Computed values

According to DFT-PBE, CoCuAl (P3m1) has an elastic constant C$_{12}$ of 102.6 GPa, an elastic constant C$_{13}$ of 76.18 GPa, an elastic constant C$_{33}$ of 255.7 GPa, an elastic constant C$_{44}$ of 51.07 GPa, a largest on-site spin moment of 1.136 μB and a Poisson's ratio (Hill) of 0.320.
According to DFT-PBE, tetragonal FeNi$_{2}$ (I4/mmm) has an elastic constant C$_{12}$ of 76.44 GPa, an elastic constant C$_{13}$ of 149.3 GPa, an elastic constant C$_{33}$ of 274.2 GPa, an elastic constant C$_{44}$ of 123.1 GPa and a largest on-site spin moment of 2.645 μB.
At the DFT (LDA) level, CoAg (P-6m2) shows an elastic constant C$_{12}$ of 167.8 GPa, an elastic constant C$_{13}$ of 109.6 GPa, an elastic constant C$_{33}$ of 270.7 GPa, an elastic constant C$_{44}$ of 45.26 GPa and a largest on-site spin moment of 1.627 μB.
According to DFT (LDA), quaternary Heusler RuFeCoSi has an elastic constant C$_{12}$ of 219.1 GPa, an elastic constant C$_{44}$ of 126.9 GPa, a largest on-site spin moment of 2.627 μB, a Poisson's ratio (Hill) of 0.330, a longitudinal sound velocity v$_{l}$ (polycrystalline) of 6.755 km/s and a speed of sound (shear waves, polycrystal) of 3.400 km/s.